Computed values

ordered W₀.₇₅Mo₀.₂₅B₂ (P3m1, No. 156), neutral missing molybdenum atom (VMo), 48 atoms/cell by PBEsol -> average nearest-neighbor outward relaxation at the defect site -0.046 Å, max. displacement of host atoms 0.084 Å